{"compound": "orthorhombic SnGeHfSiO8", "space_group": "Imm2", "method": "DFT (PBEsol)", "mixing enthalpy with respect to Imm2 SnGeSi2O8 and Imm2 SnGeHf2O8 [meV per atom]": 33.00}